Computed values

FePt₄Zn₃ [Pmma]; DFT (r2SCAN); plasma frequency: 5.27 eV; rms Fermi velocity: 6.82 ×10⁵ m/s; resistivity times mean free path: 13.8 ×10⁻¹⁶ Ω m²; lowest plasma frequency: 4.51 eV; highest plasma frequency: 5.79 eV; resistivity times mean free path along best axis: 11.3 ×10⁻¹⁶ Ω m²
CoZn₂ [Cmcm]; DFT (r2SCAN); plasma frequency: 2.81 eV; rms Fermi velocity: 3.94 ×10⁵ m/s; resistivity times mean free path: 27.3 ×10⁻¹⁶ Ω m²; lowest plasma frequency: 2.14 eV; highest plasma frequency: 3.37 eV; resistivity times mean free path along best axis: 20.0 ×10⁻¹⁶ Ω m²
BaPdZnSi2 [I-4m2]; DFT (r2SCAN); plasma frequency: 4.90 eV; rms Fermi velocity: 6.95 ×10⁵ m/s; resistivity times mean free path: 14.6 ×10⁻¹⁶ Ω m²; lowest plasma frequency: 4.73 eV; highest plasma frequency: 5.23 eV; resistivity times mean free path along best axis: 13.2 ×10⁻¹⁶ Ω m²
FeRuRh₂ [P4/mmm]; DFT (r2SCAN); plasma frequency: 5.02 eV; rms Fermi velocity: 4.27 ×10⁵ m/s; resistivity times mean free path: 9.19 ×10⁻¹⁶ Ω m²; lowest plasma frequency: 2.58 eV; highest plasma frequency: 5.86 eV; resistivity times mean free path along best axis: 6.99 ×10⁻¹⁶ Ω m²
GaAlBi [P1̄]; DFT (r2SCAN); plasma frequency: 6.33 eV; rms Fermi velocity: 9.80 ×10⁵ m/s; resistivity times mean free path: 13.2 ×10⁻¹⁶ Ω m²; lowest plasma frequency: 4.89 eV; highest plasma frequency: 7.93 eV; resistivity times mean free path along best axis: 9.04 ×10⁻¹⁶ Ω m²
Sc₃Zr [P6̄m2]; DFT (r2SCAN); plasma frequency: 2.92 eV; rms Fermi velocity: 2.98 ×10⁵ m/s; resistivity times mean free path: 17.9 ×10⁻¹⁶ Ω m²; lowest plasma frequency: 2.52 eV; highest plasma frequency: 3.10 eV; resistivity times mean free path along best axis: 15.6 ×10⁻¹⁶ Ω m²
MgFe₂₂B₆ [Fm3̄m]; DFT (r2SCAN); plasma frequency: 2.76 eV; rms Fermi velocity: 2.27 ×10⁵ m/s; resistivity times mean free path: 19.7 ×10⁻¹⁶ Ω m²; spin polarisation of current: 60 %
Sc2AgAl [Fm-3m]; DFT (r2SCAN); plasma frequency: 3.51 eV; rms Fermi velocity: 4.10 ×10⁵ m/s; resistivity times mean free path: 17.1 ×10⁻¹⁶ Ω m²
Ti₅NiPd₄ [P4/mmm]; DFT (r2SCAN); plasma frequency: 4.05 eV; rms Fermi velocity: 3.20 ×10⁵ m/s; resistivity times mean free path: 10.5 ×10⁻¹⁶ Ω m²; lowest plasma frequency: 3.91 eV; highest plasma frequency: 4.13 eV; resistivity times mean free path along best axis: 9.58 ×10⁻¹⁶ Ω m²
Rh₄Ga₃Sn [I4/mmm]; DFT (r2SCAN); plasma frequency: 5.80 eV; rms Fermi velocity: 7.74 ×10⁵ m/s; resistivity times mean free path: 12.3 ×10⁻¹⁶ Ω m²; lowest plasma frequency: 5.04 eV; highest plasma frequency: 7.09 eV; resistivity times mean free path along best axis: 8.29 ×10⁻¹⁶ Ω m²
Dy₂Pd₂Pb [P4/mbm]; DFT (r2SCAN); plasma frequency: 4.36 eV; rms Fermi velocity: 5.68 ×10⁵ m/s; resistivity times mean free path: 16.0 ×10⁻¹⁶ Ω m²; lowest plasma frequency: 3.70 eV; highest plasma frequency: 5.45 eV; resistivity times mean free path along best axis: 12.2 ×10⁻¹⁶ Ω m²
Zr₄Ta₂In₃N₃ [C2/c]; DFT (r2SCAN); plasma frequency: 3.18 eV; rms Fermi velocity: 4.06 ×10⁵ m/s; resistivity times mean free path: 21.5 ×10⁻¹⁶ Ω m²; lowest plasma frequency: 2.09 eV; highest plasma frequency: 3.67 eV; resistivity times mean free path along best axis: 16.7 ×10⁻¹⁶ Ω m²
Hf₂ZrRu₅B₂ [P4/mbm]; DFT (r2SCAN); plasma frequency: 3.41 eV; rms Fermi velocity: 3.28 ×10⁵ m/s; resistivity times mean free path: 15.2 ×10⁻¹⁶ Ω m²; lowest plasma frequency: 3.06 eV; highest plasma frequency: 4.03 eV; resistivity times mean free path along best axis: 11.1 ×10⁻¹⁶ Ω m²
LaPtSb [P3m1]; r2SCAN+rVV10; plasma frequency: 2.68 eV; rms Fermi velocity: 4.00 ×10⁵ m/s; resistivity times mean free path: 33.2 ×10⁻¹⁶ Ω m²; lowest plasma frequency: 2.34 eV; highest plasma frequency: 2.84 eV; resistivity times mean free path along best axis: 27.2 ×10⁻¹⁶ Ω m²
YCu₆Al₅ [Fddd]; DFT (r2SCAN); plasma frequency: 3.71 eV; rms Fermi velocity: 6.53 ×10⁵ m/s; resistivity times mean free path: 24.4 ×10⁻¹⁶ Ω m²; lowest plasma frequency: 3.52 eV; highest plasma frequency: 4.06 eV; resistivity times mean free path along best axis: 19.5 ×10⁻¹⁶ Ω m²
TmIr2 [Fd-3m]; DFT (r2SCAN); plasma frequency: 2.62 eV; rms Fermi velocity: 2.89 ×10⁵ m/s; resistivity times mean free path: 23.7 ×10⁻¹⁶ Ω m²